First-principles data

Hf3Zr2C2N3 [Cm], +3% biaxial strain parallel to (100) by DFT (PBE) → density of states within about 0.2 eV of the Fermi energy 0.262 states/eV per atom, energy relative to the unstrained structure 34.29 meV atom⁻¹, mean in-plane stress (negative in compression) 14.31 GPa
δ2-molybdenum mononitride by DFT (PBE) → density of states within about 0.2 eV of the Fermi energy 0.487 states/eV per atom, average band velocity magnitude at E_F 6.843 10⁵ m/s
gamma-TiCu, uniaxially strained by -3% along [001] by SCAN → density of states within about 0.2 eV of the Fermi energy 0.535 states/eV per atom, average band velocity magnitude at E_F 3.836 10⁵ m/s
Ru2RhCo [P2/m], +3.38% shear strain between [100] and [010] by rVV10 → density of states within about 0.2 eV of the Fermi energy 1.326 states/eV per atom, average band velocity magnitude at E_F 4.060 10⁵ m/s, energy relative to the unstrained structure 8.348 meV atom⁻¹, shearing stress 5.859 GPa
Ni4SiPd3 [Pm], ferromagnetic by DFT-LDA → density of states within about 0.2 eV of the Fermi energy 1.301 states/eV per atom, spin polarisation near the Fermi level -3.67 %, largest on-site spin moment 0.029 Bohr magnetons
RuNi [P4/nmm] by r2SCAN meta-GGA → density of states within about 0.2 eV of the Fermi energy 1.324 states/eV per atom, average band velocity magnitude at E_F 3.488 10⁵ m/s
TiWCP [P-6m2], uniaxially strained by +1% along [0001], zero transverse strain by DFT (PBE) → density of states within about 0.2 eV of the Fermi energy 0.417 states/eV per atom, energy relative to the unstrained structure 1.402 meV atom⁻¹, uniaxial stress σ (positive in tension) 3.693 GPa
Cr3Si-type Ti3Pt by DFT (PBE) → density of states within about 0.2 eV of the Fermi energy 1.248 states/eV per atom
ZrTiSe4 [P-3m1], on the lattice of ZrTiS4 by r²SCAN+rVV10 → density of states within about 0.2 eV of the Fermi energy 0.188 states/eV per atom
Ag3CuSn2 [Immm] by DFT (PBE) → density of states within about 0.2 eV of the Fermi energy 0.364 states/eV per atom
KTiHf2O6 [Fm-3m] by DFT (PBEsol) → density of states within about 0.2 eV of the Fermi energy 0.411 states/eV per atom, spin polarisation near the Fermi level 96.98 %, largest on-site spin moment 1.207 Bohr magnetons
CuInO2 [P4mm], at 8 GPa by PBE+D3(BJ) → density of states within about 0.2 eV of the Fermi energy 0.266 states/eV per atom, average band velocity magnitude at E_F 6.116 10⁵ m/s
Co3NiB2 [Fmm2] by DFT (PBEsol) → density of states within about 0.2 eV of the Fermi energy 1.214 states/eV per atom, spin polarisation near the Fermi level -52.54 %, largest on-site spin moment 0.889 Bohr magnetons
CoNiSi4 [P4/mmm] by DFT (PBEsol) → density of states within about 0.2 eV of the Fermi energy 0.189 states/eV per atom
HfZrSi2 [P21/m], +1% biaxial strain parallel to (001) by WC → density of states within about 0.2 eV of the Fermi energy 0.236 states/eV per atom, energy relative to the unstrained structure 3.048 meV atom⁻¹, mean in-plane stress (negative in compression) 2.810 GPa
BaNi2GeSn [I4mm], uniaxially strained by +2% along [110] by AM05 → density of states within about 0.2 eV of the Fermi energy 0.672 states/eV per atom
ReIrCu2N6 [R-3], external pressure of 12 GPa by optB88-vdW → density of states within about 0.2 eV of the Fermi energy 0.571 states/eV per atom
Nb3Mo2N5 [C2/m] by RPBE → density of states within about 0.2 eV of the Fermi energy 0.496 states/eV per atom
TlGaBi2 [P4/mmm] by DFT (PBEsol) → density of states within about 0.2 eV of the Fermi energy 0.433 states/eV per atom, average band velocity magnitude at E_F 7.225 10⁵ m/s
LiAgSn2 [P-3m1], on the lattice of LiCuSn2 by LAK → density of states within about 0.2 eV of the Fermi energy 0.369 states/eV per atom, average band velocity magnitude at E_F 10.70 10⁵ m/s
Mg2ScTa [Pmm2], under biaxial strain of +2.4% in the (001) plane, other dimensions fixed by DFT (PBE) → density of states within about 0.2 eV of the Fermi energy 0.974 states/eV per atom
1T-platinum diselenide by rSCAN → density of states within about 0.2 eV of the Fermi energy 0.165 states/eV per atom, average band velocity magnitude at E_F 3.417 10⁵ m/s
Ti2Te3S, 2D sheet, ε_biax = -3% in plane by r2SCAN meta-GGA → density of states within about 0.2 eV of the Fermi energy 0.576 states/eV per atom
IrCo4Ni2 [Cm], +5.4% shear strain between [100] and [010] by DFT-LDA → density of states within about 0.2 eV of the Fermi energy 1.372 states/eV per atom, spin polarisation near the Fermi level -26.80 %, largest on-site spin moment 1.552 Bohr magnetons, energy relative to the unstrained structure 10.22 meV atom⁻¹, shearing stress 5.652 GPa